First-principles data

In-Zn-O in the amorphous phase (In:Zn at. ratio 1:5), In atom (with a share of the trapped electrons; neighbours O at 2.14, 2.20, 2.33, 2.37 and 2.43 Å; nearest metal Zn at 2.90 Å; 1.94 Å from the defect) at an O vacancy (charge 0; the missing O was bonded to 2 In and 2 Zn; nearest metals Zn at 1.7 Å, In at 1.9 Å, In at 2.3 Å, Zn at 2.3 Å and Zn at 2.9 Å) by LAK on r2SCAN geometries (remark: such values missed their lab check, which had only other elements; a learned potential made the glass; it may ionize in a larger cell) -> C_Q (e²qQ/h) of ¹¹⁵In 127 MHz, electric field gradient asymmetry parameter 0.13
In-Ga-O in the amorphous phase (In:Ga at. ratio 1:1), In atom (bonded to 5 O; 3.07 Å from the defect) (the lower in coupling of 2 such) at interstitial H (charge -1; as H on metal; nearest metals Ga at 1.7 Å, Ga at 2.0 Å, In at 3.1 Å, In at 3.1 Å and In at 3.3 Å) by r2SCAN (remark: such values missed their lab check, which had only other elements; a learned potential made the glass; usually not the lowest form at this charge) -> C_Q (e²qQ/h) of ¹¹⁵In -262 MHz, electric field gradient asymmetry parameter 0.84
amorphous multicomponent oxide with In, Ga and Zn cations in a mole ratio of 2:1:2, In atom (bonded to 4 O; 3.74 Å from the defect) at an O vacancy with one H 2.2 Å away (charge -1; as H on metal; the missing O was bonded to 1 In and 3 Zn; the metals nearest to the vacant site are Zn at 1.5 Å, In at 1.9 Å, Zn at 2.4 Å, Zn at 2.5 Å and Zn at 3.7 Å) by LAK on r2SCAN geometries (remark: such values missed their lab check, which had only other elements; a learned potential made the glass; metals trap two of the electrons, and in HSE06 such forms are almost never as stable as charge +1) -> C_Q (e²qQ/h) of ¹¹⁵In 262 MHz
a-In2O3, In atom (neighbours O at 2.06, 2.08, 2.09, 2.20 and 2.29 Å; nearest metal In at 3.00 Å; 2.47 Å from the defect) at an O vacancy (charge +2; the missing O was bonded to 4 In; nearest metals In at 2.5 Å, In at 2.5 Å, In at 2.5 Å, In at 2.7 Å and In at 3.5 Å) by r2SCAN (remark: such values missed their lab check, which had only other elements; a learned potential made the glass) -> C_Q (e²qQ/h) of ¹¹⁵In 305 MHz, electric field gradient asymmetry parameter 0.16
amorphous In-Ga oxide (In:Ga = 1:5), In atom (bonded to 6 O at 2.05 to 2.55 Å), defect-free, quenched sample 3 by r2SCAN with semicore states (remark: such values missed their lab check, which had only other elements; a learned potential made the glass) -> C_Q (e²qQ/h) of ¹¹⁵In 272 MHz
amorphous multicomponent oxide with In, Ga and Zn cations in a mole ratio of 5:1:6, In atom (bonded to 5 O; 2.56 Å from the defect) at interstitial H (charge +1; as a hydroxyl; nearest metals In at 2.5 Å, In at 2.6 Å, In at 2.7 Å, Ga at 2.7 Å and Zn at 3.0 Å) by LAK on r2SCAN geometries (remark: such values missed their lab check, which had only other elements; a learned potential made the glass) -> C_Q (e²qQ/h) of ¹¹⁵In 166 MHz
amorphous In-Ga-Zn oxide (In:Ga:Zn = 2:3:1), In atom (bonded to 6 O; 2.92 Å from the defect) at interstitial H (charge +1; as a hydroxyl; nearest metals In at 2.5 Å, In at 2.6 Å, In at 2.8 Å, In at 2.9 Å and Ga at 3.1 Å) by r2SCAN (remark: such values missed their lab check, which had only other elements; a learned potential made the glass) -> C_Q (e²qQ/h) of ¹¹⁵In 140 MHz, electric field gradient asymmetry parameter 0.73
amorphous multicomponent oxide with In, Ga and Zn cations in a mole ratio of 4:2:3, In atom (bonded to 5 O; 3.99 Å from the defect) (the lower in coupling of 2 such) at an O vacancy with one H 2.2 Å away (charge -1; as H on metal; the missing O was bonded to 1 In, 1 Ga and 2 Zn; the metals nearest to the vacant site are Zn at 1.4 Å, Ga at 1.5 Å, Zn at 2.0 Å, In at 2.4 Å and Zn at 3.4 Å) by LAK on r2SCAN geometries (remark: such values missed their lab check, which had only other elements; a learned potential made the glass; it may ionize in a larger cell; metals trap two of the electrons, and in HSE06 such forms are almost never as stable as charge +1) -> C_Q (e²qQ/h) of ¹¹⁵In -166 MHz
In-Zn-O in the amorphous phase (In:Zn at. ratio 5:1), In atom (bonded to 4 O and 1 H; to 5 O without the defect; 2.10 Å from the defect) at an O vacancy holding one H (charge +1; as H on metal; the missing O was bonded to 4 In; nearest metals In at 2.1 Å, In at 2.2 Å, In at 2.2 Å, In at 2.4 Å and In at 3.8 Å) by r2SCAN (remark: such values missed their lab check, which had only other elements; a learned potential made the glass; includes a lasting rearrangement of the glass) -> C_Q (e²qQ/h) of ¹¹⁵In 204 MHz, electric field gradient asymmetry parameter 0.84
amorphous In-Zn oxide (In:Zn = 1:1), In atom (bonded to 6 O; 3.73 Å from the defect) at an O vacancy with one H 2.2 Å away (charge -1; as H on metal; the missing O was bonded to 2 In and 1 Zn; the metals nearest to the vacant site are In at 1.6 Å, In at 1.8 Å, Zn at 2.3 Å, In at 3.2 Å and In at 3.3 Å) by r2SCAN (remark: such values missed their lab check, which had only other elements; a learned potential made the glass; the structure isn't a minimum in HSE06; it may ionize in a larger cell; metals trap two of the electrons, and in HSE06 such forms are almost never as stable as charge +1) -> C_Q (e²qQ/h) of ¹¹⁵In 237 MHz, electric field gradient asymmetry parameter 0.53
amorphous multicomponent oxide with In, Ga and Zn cations in a mole ratio of 3:1:1, In atom (bonded to 4 O and 1 H; to 5 O without the defect; 2.09 Å from the defect) at an O vacancy holding one H (charge +1; as H on metal; the missing O was bonded to 3 In and 1 Zn; nearest metals In at 2.1 Å, In at 2.2 Å, Zn at 2.2 Å, In at 2.4 Å and Ga at 2.9 Å) by HSE06 on r2SCAN geometries (remark: such values missed their lab check, which had only other elements; a learned potential made the glass) -> C_Q (e²qQ/h) of ¹¹⁵In -140 MHz
amorphous multicomponent oxide with In, Ga and Zn cations in a mole ratio of 1:2:1, In atom (bonded to 5 O; 2.63 Å from the defect) at interstitial H (charge -1; as a hydroxyl; nearest metals In at 2.6 Å, In at 2.6 Å, Ga at 2.7 Å, Ga at 2.8 Å and Ga at 3.0 Å) by HSE06 on r2SCAN geometries (remark: such values missed their lab check, which had only other elements; a learned potential made the glass; metals trap two of the electrons, and in HSE06 such forms are almost never as stable as charge +1; includes a lasting rearrangement of the glass) -> C_Q (e²qQ/h) of ¹¹⁵In 383 MHz
amorphous multicomponent oxide with In, Ga and Zn cations in a mole ratio of 10:1:1, In atom (bonded to 5 O; 2.58 Å from the defect) at an O vacancy (charge +2; the missing O was bonded to 2 In and 1 Zn; nearest metals In at 2.4 Å, Zn at 2.5 Å, In at 2.6 Å, In at 3.3 Å and In at 3.6 Å) by r2SCAN (remark: such values missed their lab check, which had only other elements; a learned potential made the glass; the structure isn't a minimum in HSE06; includes a lasting rearrangement of the glass) -> C_Q (e²qQ/h) of ¹¹⁵In 228 MHz, electric field gradient asymmetry parameter 0.49
In-Zn-O in the amorphous phase (In:Zn at. ratio 2:1), In atom (bonded to 5 O; to 6 O without the defect; 2.48 Å from the defect) at an O vacancy (charge 0; the missing O was bonded to 3 In; nearest metals In at 1.7 Å, In at 2.3 Å, In at 2.5 Å, In at 3.0 Å and In at 3.2 Å) by HSE06 on r2SCAN geometries (remark: such values missed their lab check, which had only other elements; a learned potential made the glass; the structure isn't a minimum in HSE06) -> C_Q (e²qQ/h) of ¹¹⁵In -321 MHz
amorphous multicomponent oxide with In, Ga and Zn cations in a mole ratio of 1:1:4, In atom (bonded to 6 O; 3.64 Å from the defect) at an O vacancy (charge +2; the missing O was bonded to 1 Ga and 3 Zn; nearest metals Ga at 1.8 Å, Zn at 2.0 Å, Zn at 2.3 Å, Zn at 2.5 Å and Ga at 2.9 Å) by HSE06 on r2SCAN geometries (remark: such values missed their lab check, which had only other elements; a learned potential made the glass) -> C_Q (e²qQ/h) of ¹¹⁵In -242 MHz
In-Ga-O in the amorphous phase (In:Ga at. ratio 2:1), In atom (bonded to 6 O at 2.16 to 2.28 Å), undefected host, quenched structure no. 8 by r2SCAN with semicore states (remark: such values missed their lab check, which had only other elements; a learned potential made the glass; the sign means little, as η is near 1) -> C_Q (e²qQ/h) of ¹¹⁵In -144 MHz
In-Ga-O in the amorphous phase (In:Ga at. ratio 1:2), In atom (with a share of the trapped electrons; neighbours O at 2.11, 2.32, 2.35, 2.39 and 2.44 Å; nearest metal In at 2.86 Å; 2.84 Å from the defect) at interstitial H (charge -1; as a hydroxyl; nearest metals Ga at 2.5 Å, Ga at 2.5 Å, Ga at 2.5 Å, Ga at 2.6 Å and In at 2.8 Å) by HSE06 on r2SCAN geometries (remark: such values missed their lab check, which had only other elements; a learned potential made the glass; metals trap two of the electrons, and in HSE06 such forms are almost never as stable as charge +1; includes a lasting rearrangement of the glass) -> C_Q (e²qQ/h) of ¹¹⁵In -361 MHz, electric field gradient asymmetry parameter 0.38
In-Zn-O in the amorphous phase (In:Zn at. ratio 1:3), In atom (bonded to 5 O; 3.80 Å from the defect) at interstitial H (charge -1; as H on metal; nearest metals Zn at 1.7 Å, In at 1.9 Å, Zn at 2.2 Å, In at 2.5 Å and Zn at 2.9 Å) by LAK on r2SCAN geometries (remark: such values missed their lab check, which had only other elements; a learned potential made the glass; usually not the lowest form at this charge) -> C_Q (e²qQ/h) of ¹¹⁵In 245 MHz
amorphous In-Ga-Zn oxide (In:Ga:Zn = 2:1:1), In atom (bonded to 5 O and 1 H; to 5 O without the defect; 2.30 Å from the defect) at an O vacancy holding one H (charge -1; as H on metal; the missing O was bonded to 1 In, 1 Ga and 1 Zn; nearest metals Ga at 1.5 Å, In at 1.9 Å, Zn at 2.4 Å, Ga at 3.4 Å and Ga at 3.6 Å) by HSE06 on r2SCAN geometries (remark: such values missed their lab check, which had only other elements; a learned potential made the glass; it may ionize in a larger cell; metals trap two of the electrons, and in HSE06 such forms are almost never as stable as charge +1) -> C_Q (e²qQ/h) of ¹¹⁵In -330 MHz
In-Zn-O in the amorphous phase (In:Zn at. ratio 1:2), In atom (bonded to 4 O; to 5 O without the defect; 3.53 Å from the defect) at interstitial H (charge +1; as a hydroxyl; nearest metals Zn at 2.3 Å, In at 2.5 Å, In at 2.6 Å, In at 2.8 Å and In at 2.9 Å) by r2SCAN (remark: such values missed their lab check, which had only other elements; a learned potential made the glass) -> C_Q (e²qQ/h) of ¹¹⁵In -155 MHz, electric field gradient asymmetry parameter 0.44
amorphous In-Ga-Zn oxide (In:Ga:Zn = 3:2:1), In atom (bonded to 5 O; 3.20 Å from the defect) at an O vacancy (charge +2; the missing O was bonded to 2 In, 1 Ga and 1 Zn; nearest metals In at 2.5 Å, Zn at 2.5 Å, In at 2.6 Å, Ga at 3.1 Å and Ga at 3.1 Å) by HSE06 on r2SCAN geometries (remark: such values missed their lab check, which had only other elements; a learned potential made the glass) -> C_Q (e²qQ/h) of ¹¹⁵In -162 MHz
In-Ga-O in the amorphous phase (In:Ga at. ratio 3:1), In atom (bonded to 5 O; to 6 O without the defect; 2.34 Å from the defect) at an O vacancy (charge +2; the missing O was bonded to 2 In and 2 Ga; nearest metals Ga at 2.2 Å, Ga at 2.3 Å, In at 2.3 Å, In at 2.4 Å and Ga at 3.6 Å) by r2SCAN (remark: such values missed their lab check, which had only other elements; a learned potential made the glass) -> C_Q (e²qQ/h) of ¹¹⁵In 192 MHz, electric field gradient asymmetry parameter 0.46
amorphous multicomponent oxide with In, Ga and Zn cations in a mole ratio of 4:1:1, In atom (neighbours O at 2.04, 2.09, 2.11, 2.21 and 2.38 Å; nearest metal Zn at 3.13 Å; 2.57 Å from the defect) at interstitial H (charge +1; as a hydroxyl; nearest metals In at 2.6 Å, In at 2.7 Å, In at 2.7 Å, In at 3.0 Å and In at 3.1 Å) by HSE06 on r2SCAN geometries (remark: such values missed their lab check, which had only other elements; a learned potential made the glass) -> C_Q (e²qQ/h) of ¹¹⁵In 365 MHz, electric field gradient asymmetry parameter 0.76